When N on O's site next to interstitial Cu in monoclinic HfO2 in P21/c (charge +1, spin 1/2, on the O site with 3 Hf at a mean 2.08 Å, about C1 symmetry, nucleus: Cu with 1 N at 1.90 Å, 3 O at 1.94 to 1.95 Å and 2 Hf at 2.52 to 2.54 Å, part of the defect and with the most spin) is calculated with HSE06 (remark: not checked against measurements), the ⁶³Cu quadrupole coupling constant CQ is -16.2 MHz and the quadrupole asymmetry parameter is 0.71. When the S–Cu complex (S_O–Cu_i) in quartz (SiO2) in P3221 (charge 0, spin 1/2, about C1 symmetry, nucleus: Cu with 2 O at 2.15 to 2.22 Å, 1 S at 2.22 Å and 1 Si at 2.26 Å, part of the defect and with the most spin) is calculated with DD-PBE0 on HSE06 geometries (remark: not checked against measurements; this charge is never the stable one), the ⁶³Cu quadrupole coupling constant CQ is -27.8 MHz.